First-principles data

| Compound | Space group | Case | Method | Remark | Defect formation energy [eV] |
|---|---|---|---|---|---|
| NaBiF6 | R-3 | neutral F interstitial, 32-atom cell, from the pure elements | DFT (PBEsol) | doubtful: it relaxed to a cell whose proportions differ from the given one's by over 8% | 0.88 |
| intermetallic TiNbRu6 | P4/mmm, No. 123 | Ti_Ru^× defect (next to 8 Ru and 4 Ti), pure-element reservoirs, 32-atom supercell | PET-MAD-S 1.6 (machine-learned potential) | - | -1.08 |
| indium gallium selenide InGaSe3 | C2/m, No. 12 | v_Se^× defect (4-fold site), pure-element reservoirs, 30-atom supercell | HSE06+D3(BJ) | doubtful: it includes the strain energy of another functional's geometry | 2.36 |
| ScZnGa5 | P4/mmm | neutral Ga vacancy (12-fold site), 28-atom cell, from the pure elements | DFT (PBEsol) | - | 0.46 |